One H2O molecule in amorphous HfAl$_2$O$_5$ network (TS geometry at one supercell's bottleneck, centred 1.72 Å from the nearest atom of the empty host, with a closest H–O contact of 1.45 Å) was studied in r²SCAN+rVV10 (remark: a learned potential made the glass; bonds of the glass change; for the intact gas, which may also react with the glass; the gas reacts beyond the saddle), where its 7th highest harmonic vibrational wavenumber of the guest in the rigid glass equals 430 cm^-1 and its 8th highest harmonic vibrational wavenumber of the guest in the rigid glass equals 410 cm^-1. Within DFT (r2SCAN), an O atom (bonded to 2 In and 1 Ga; 3.12 Å from the defect) at interstitial H (charge -1; as H on metal; nearest metals Ga at 1.6 Å, Ga at 2.5 Å, Ga at 2.5 Å, In at 2.9 Å and Ga at 3.2 Å) in amorphous In-Ga-O with In:Ga = 1:1 (remark: not checked against measurements; a learned potential made the glass; usually not the lowest form at this charge; without the cell's charged background, about 0.2 eV higher per unit of positive charge; with the core hole its sign may differ) is found to have an O 1s binding energy shift in the initial-state approximation, relative to the O mean in the pristine film of 0.29 eV and a ΔE$_B$(O 1s, initial state) with respect to the same site in the defect-free cell of 0.03 eV. Within ωB97M-V/C-PCM//B3LYP-D4, the aqueous cleavage of the Sn-O bond of Sn(OH)3-OIn(OH)2(H2O) (a cluster model of an oxide of In, Ga, Zn or Sn, such as IGZO or ITO) by HF with H3O⁺ (3 additional explicit water molecules, 1 M pre-associated etchant, alternative to the lowest pathway found, incoming group binds to the metal first) (remark: this method missed its lab check; the metal has fewer neighbors than in many solids, so may react far more easily than its film; the metal may hold too few waters; ωB97M-V's barriers on metals are below measured ones; forms with a further bridge, which can be much lower, were left out) is found to have a Δ‡G at 25 °C (greatest increase from the reactants or any preceding local minimum) of 56.4 kJ/mol. The initial uptake of bis(ethylcyclopentadienyl)ruthenium after the inhibitor butylphosphonic acid (100 Pa; a layer with a one-molecule gap in each cell wherever it stays, which leaves SiOCH with none) on TiN(111), with a full layer of O in the places of the next N, and H on one O in three versus methylated amorphous SiO2 (a model of SiOCH), with 2.8 Si-CH3 and 1.4 OH per nm² (precursor at 10 Pa) was studied in transition-state theory on optB88-vdW//r²SCAN+rVV10 (no better than guessing on published processes) (remark: r2SCAN+rVV10 missed its lab check on sticking probabilities; first steps on ideal surfaces, not a film's selectivity; one patch of a glass that a learned potential made; the limits are for a further step that takes 1 s or no time; the slab may have a lower form; this approach missed its lab check on selectivity; uptake on SiOCH may be too high; uptake on oxidised TiN is rough), where its lower bound on log₁₀(r_TiN,ox/r_SiOCH) for oxidized TiN at 150 °C equals 2.2 and its log10 of the oxidized-TiN/SiOCH uptake rate ratio, upper limit, at 150 °C equals 18.1.